Calculations on interstitial O near the interface of amorphous HfO2 on amorphous In3GaZn2O8 (5.1 Å into the amorphous HfO2 from interface 1, bonded to 2 Hf + 1 O at charge 0, bonded to 3 Hf at charge -2) with TASK (remark: one site in one model; shallow levels aren't counted; includes a wider rearrangement of the stack) yield a stable charge state at the VBM of amorphous In₃GaZn₂O₈ of 0.00 e and a thermodynamically stable charge state for EF at the a-In₃GaZn₂O₈ CBM of -2 e.